compound, space group, case, functional, remark, result
Mo, Im-3m, "C interstitial at the 1/2⟨111⟩ 71° mixed dislocation, b = 1/2⟨111⟩, line direction ⟨111⟩, slip plane (110), defect spacing of 8.1 Å along the line", RPBE on PBEsol geometries, the same calculation in r2SCAN missed its lab check in other metals, "Eb to the dislocation, positive if attractive 1.39 eV"
"HCl-covered rutile SnO2(110) (4.7 HCl/nm², initially bare)", -, 1.29 nm² supercell, r2SCAN+rVV10, sensitive to the slab's thickness, valence band maximum of the slab's upper half relative to vacuum -6.97 eV; conduction band minimum of the slab's upper half relative to vacuum -5.58 eV
α-Al2O3, -, "substitutional N on the O site neighboring substitutional Ge on the Al site, net charge 0 e", r2SCAN, "such values missed their lab check, which had only other elements", Al 2p EB(defective) − EB(pristine) in the initial-state picture for an atom 2.2 Å from the defect centre -0.39 eV; Al 2p EB(defective) − EB(pristine) in the initial-state picture for an atom 2.4 Å from the defect centre -0.48 eV; Al 2p EB(defective) − EB(pristine) in the initial-state picture for an atom 2.6 Å from the defect centre -0.40 eV; Al 2p EB(defective) − EB(pristine) in the initial-state picture for an atom 3.2 Å from the defect centre 0.09 eV
bixbyite In2O3, Ia-3, "Ni on In's site, charge -1, spin 1, on the In site with 6 O at a mean 2.18 Å, about S6 symmetry", r2SCAN on HSE06 geometries, -, summed spin population Σρ(In) 0.01 electrons; summed spin population Σρ(Ni) 1.70 electrons; summed spin population Σρ(O) 0.29 electrons
first transition state in the aqueous cleavage of the Si-O bond of Si(OH)3-OH by HF2⁻, -, "3 further explicit waters, etchant at 1 mol/L, associative path; at this point: Si-F forms and H transfer", ωB97M-V/SMD//B3LYP-D4, -, "Wiberg bond index of the Si–O bond to the leaving group 0.71; intrinsic atomic orbital (IAO) charge on the Si center 1.91 e; IAO charge on the leaving O -0.91 e; WBI(Si–F, forming) 0.23"
adsorbate-free Ru(0001) surface, -, "ordered monolayer of the thiol C12H10S (R-SH → RS* + ½ H2, R = biphenyl-4-yl)", optB88-vdW on rev-vdW-DF2 geometries, "not checked against measurements; a small difference, which magnifies errors", energy change per molecule added on taking the packing density from 3.17 to 3.97 per nm² (negative if energy is released) -2.9 eV; energy change per molecule added on taking the packing density from 3.97 to 4.54 per nm² (negative if energy is released) -2.0 eV
amorphous SiO2 with a surface OH concentration of 4.1 per nm², -, "reaction O-H* + SiMe3(OMe) → O-SiMe2(OMe)* + CH4 (first ligand exchange), 1.45 nm² supercell", RPBE//r2SCAN+rVV10, not checked against measurements; one patch of a glass that a learned potential made; the reference surface relaxed to a lower form, "ΔE_ads before reaction (negative if bound) 0.14 eV; energy of reaction between isolated reactants and isolated products -1.19 eV; E(separated products, best site found) − E(separated reactants) -1.39 eV; pre-desorption reaction energy, from separated reactants to adsorbed products -0.97 eV; desorption energy of the volatile product -0.22 eV"
third intermediate in the aqueous cleavage of the Si-N bond of Si(NH2)2(OH)-NHSiH3 (a cluster model of silicon nitride) by HCl, -, "3 further explicit waters, etchant at 1 mol/L, its parts already together, associative path; at this point: adduct", B3LYP-D4/C-PCM, -, distance between the central Si and the leaving N 2.025 Å; Si-Cl bond length (entering group) 2.460 Å; angle between the newly bound group and the leaving group at the reaction center 86 degrees
transition state in the aqueous oxidation of the Si-Si bond of Si(SiH3)2(OH)-SiH3 (a cluster model of silicon) by HOCl, -, "3 further explicit waters, etchant at 1 mol/L, one-step oxidation; at this point: 2 Si-O bonds form, Si-Si breaks, O-Cl breaks and 2 H transfers", ωB97M-V/SMD//B3LYP-D4, -, "WBI(Si–Si_leaving) 0.88; intrinsic atomic orbital (IAO) charge on the Si center 0.69 e; IAO charge on the leaving Si 0.31 e; WBI(Si–O, forming) 0.38"
gas-phase reaction AuMe(PH3) → AuMe + PH3, -, -, PBE0-D3(BJ), this method missed its lab check, "bond dissociation enthalpy, ΔH_298 148.2 kJ mol⁻¹; entropy of reaction at 298 K and 1 bar 135 J/(mol K)"
the third transition state in the aqueous cleavage of the Si-H bond of Si(SiH3)(OH)2-H (a cluster model of silicon) by F⁻, -, "3 further explicit waters, etchant at 1 mol/L, associative path; at this point: H transfer", B3LYP-D4/C-PCM, -, distance between the central Si and the leaving H 4.184 Å; imaginary-mode frequency νi (magnitude) 282 cm-1
elementary step CHC(ads) → CH(ads) + C(ads) on tetragonal WSi2(112) with Si termination, -, -, RPBE//rev-vdW-DF2, not checked against measurements; the surface itself rearranges, energy of reaction with all species adsorbed separately 0.52 eV
*SiCl(CH3)2 → *Si(CH3)2 + *Cl over Co(0001), -, -, rev-vdW-DF2, this method missed its lab check, activation barrier relative to the adsorbed reactant 0.02 eV
bilayer of a-Al2O3 on top of a-SiO2, -, added F atom (bonded to 2 Al at 1.74 to 1.80 Å with an angle of 105°; 1.1 Å into the amorphous Al2O3 from the interface) at an O vacancy with added F (charge -1; 1.1 Å into the amorphous Al2O3 from the interface) in a stack, r2SCAN ΔSCF on HSE06 geometries, atoms' shifts narrowly missed their lab check; one small model of the interface; atoms move off their sites, ECL(F 1s) − E_VBM(a-Al2O3) on a binding-energy scale calibrated to one measured line 683.90 eV
bare Ir(111) slab, -, "surface Ir atom (bonded to 9 Ir, and to F of the adsorbate; level with the adsorbate-free surface's top heavy atom; one of 3 alike) beside intact adsorbed MoF6, adsorbed at a surface density of 0.98 × 10¹⁴ per cm²", r2SCAN ΔSCF on r2SCAN+rVV10 geometries, "its lab check passed, but had no case like this; partly dissociated, with a bond stretched by over 18%", binding energy Eb of the iridium 4f7/2 level with respect to the Fermi energy after calibration to one experimental line 60.70 eV; Ir 4f7/2 CLS relative to the substrate component -0.11 eV; initial-state component of the Ir 4f7/2 binding energy shift with respect to the substrate line -0.13 eV; screening component of the substrate-referenced iridium 4f7/2 binding-energy shift 0.02 eV
"model of the native oxide film on cobalt, wurtzite CoO(0001) with bridging OH at a surface density of 5.7 nm⁻²", -, "reaction [C2H3O2]* + MoCl5 → Cl* + [C2H3O2]MoCl4* at a full inhibitor layer of acetic acid (bound by AcOH + OH* → C2H3O2* + H2O; 5.7 per nm²), less one molecule per cell,, surface cell area 1.40 nm²", r2SCAN+rVV10, not checked against measurements; other bonds change too, energy of the adsorbed products relative to the separated reactants -1.29 eV
m-HfO2, -, substitutional Li on the Hf site, DD-RSH-CAM, a charge may not be stable, (+1/0) thermodynamic transition level above the valence band edge 2.19 eV; (+1/0) thermodynamic transition level below the conduction band edge 4.60 eV; (0/-1) thermodynamic transition level above the valence band edge 2.34 eV; (0/-1) thermodynamic transition level below the conduction band edge 4.44 eV
surface decomposition of SiHBr2* to SiBr2* + H* on the Si termination of tetragonal-phase MoSi2(112), -, -, r2SCAN+rVV10//rev-vdW-DF2, the same calculation in rev-vdW-DF2 missed its lab check, activation barrier relative to the adsorbed reactant 0.68 eV
amorphous InGaZnO4, -, "Ga atom (bonded to 5 O; 2.56 Å from the defect) at interstitial H (charge +1; as a hydroxyl; nearest metals Ga at 2.6 Å, In at 2.6 Å, Zn at 2.6 Å, Zn at 2.9 Å and Ga at 3.2 Å)", r2SCAN, "not checked against measurements; a learned potential made the glass; includes a lasting rearrangement of the glass; without the cell's charged background, about 0.2 eV higher per unit of positive charge; with the core hole its sign may differ", initial-state chemical shift of the Ga 1s binding energy from its mean in the defect-free film 0.20 eV; defect-induced initial-state shift in the Ga 1s binding energy of the same atom -0.11 eV
"ZrO2, polar orthorhombic phase (Pca21)", -, "(111) film, +2% biaxial strain, single domain, axis 1 = long axis, axis 3 ∥ P (fluorite reference)", r2SCAN, not checked against measurements, "effective piezoelectric coefficient d33,f of a clamped film along the film normal -1.21 pm/V"
MgO, Fm-3m, "Li on Mg's site next to a vacancy of O, in its lowest form at each charge", DD-r2SCAN, not checked against measurements, "(+1/0) thermodynamic transition level above the valence band edge 4.28 eV; pressure derivative of the (+1/0) level position above the valence-band maximum -11 meV/GPa; pressure coefficient of the (+1/0) transition level relative to the conduction band, as depth below the CBM 76 meV/GPa"
F-terminated Si(100)-(2×1) (one F per dimer atom), -, "etch step (*O)2(*SiF)SiF + HF(g) → (*O)(*SiF)SiF2 + *OH (HF breaking the Si-O back bond; O inserted in two of its back bonds), cell area 1.18 nm²", r2SCAN+rVV10, -, zero-point contribution to the activation barrier measured from the adsorbed reactant -0.07 eV; zero-point energy correction to the TS energy with respect to the isolated reactants -0.01 eV; zero-point contribution to the adsorption energy of the reactant 0.06 eV; ZPE correction to ΔE_rxn (product relative to separated reactants) 0.10 eV
the gas-phase dissociative electron attachment e⁻ + AlCl3(OH2) → AlCl3⁻ + H2O, -, -, CCSD(T)//ωB97X-D3(BJ), not checked against measurements, thermochemical reaction threshold ΔE(0 K) -0.22 eV
gas-phase dissociative electron attachment e⁻ + TaCl2(OEt) → TaCl(OEt) + Cl⁻, -, -, CCSD(T)//ωB97X-D3(BJ), not checked against measurements; a ground state's spin is unsure, thermochemical reaction threshold ΔE(0 K) 1.22 eV